## Si(100) 2×1 with both atoms of every dimer bearing one H, and I in place of 1.7 H per nm², surface area of 1.18 nm² per cell
r²SCAN+rVV10 results
avg. Bader partial charge, added I on 1 Si: -0.56 e
r(I-Si), average bond length for added I atoms bonded to 1 Si: 2.478 angstrom

## (Zn, Ti)-codoped w-GaN with Zn on 8.33% and Ti on 8.33% of cation sites, stress-free, Ga40Zn4Ti4N48 SQS supercell, one configuration, monodomain
PBEsol results
remark: the same calculation in r2SCAN+rVV10 missed its lab check
piezoelectric charge coefficient (d33): 3.6 pm/V
piezoelectric charge coefficient (d31): -1.8 pm/V
piezoelectric charge coefficient (d15): -2.9 pm/V
substrate-clamped piezoelectric response d33,f along c: 2.58 pm/V

## gaseous CrO2(OH)2, name: dihydroxodioxochromium
ωB97M-V//ωB97X-D3(BJ) results
E(cation, optimized) − E(cation, neutral geometry): -0.64 eV
E(anion, optimized) − E(anion, neutral geometry): -0.73 eV

## amorphous multicomponent oxide with In, Ga and Zn cations in a mole ratio of 1:2:1, Ga atom (with a share of the trapped electrons; neighbours O at 1.89, 1.94 and 1.95 Å; nearest metal In at 2.81 Å; 1.81 Å from the defect) at an O vacancy holding one H (charge -1; as H on metal; the missing O was bonded to 1 In, 2 Ga and 1 Zn; nearest metals Ga at 1.8 Å, In at 2.0 Å, In at 2.2 Å, Zn at 2.5 Å and In at 3.2 Å)
HSE06 ΔSCF on r²SCAN geometries results
remark: not checked against measurements; a learned potential made the glass; the structure isn't a minimum in HSE06; metals trap two of the electrons, and in HSE06 such forms are almost never as stable as charge +1; without the cell's charged background, about 0.2 eV higher per unit of positive charge
Ga 2p BE shift vs. mean Ga BE of the defect-free film: -0.87 eV

## V_O near the a-Al2O3/β-Ga2O3(-201) interface, 6.0 Å into the β-Ga2O3 from interface 1, total charge +1, reaction: H in the O vacancy → the vacancy + H on a nearby anion
HSE06 + transition-state theory with a kT/h prefactor results
remark: one path at one site in one model; not checked against measurements
log10(kf/s⁻¹) with zero-point energy correction at 125 °C: -9.6
log10(kf/s⁻¹) with zero-point energy correction at 400 °C: -0.2
log10 kr (s⁻¹, ZPE-corrected, T = 125 °C): 5.5
log10 kr (s⁻¹, ZPE-corrected, T = 400 °C): 8.8

## amorphous multicomponent oxide with In, Ga and Zn cations in a mole ratio of 3:1:2, O atom (bonded to 3 In and 1 Zn at 1.90 to 2.35 Å), pristine, quenched model 3
r2SCAN results
remark: such values missed their lab check; a learned potential made the glass
nuclear quadrupole coupling constant C_Q of ¹⁷O: 1.89 MHz
η (EFG): 0.57

## CH4* → CH3* + H* on Mo(321) precovered with 5.4 C/nm², in-plane cell area 1.11 nm²
harmonic transition-state theory on optB88-vdW//rev-vdW-DF2 results
remark: the same calculation in rev-vdW-DF2 missed its lab check on clean surfaces' barriers; the layer has a lower arrangement that the search missed; the surface itself rearranges; counts from the reactant's rearranged layer; any barrier to entering the layer is left out
decadic logarithm of the reactive sticking coefficient at 300 °C in the absence of blocking by the layer: -0.9

## aluminum nitride (AlN) [P63mc], 1/3[-12-10](10-10) slip, slip plane between atomic planes 1.79 Å apart, p = 2×10²⁰ cm⁻³
r2SCAN results
length of the slip vector, b: 3.107 angstrom